- Ag3VS3Se (R3m, rhombohedral): DFT (PBEsol) cell volume per atom 25.7 Å^3/atom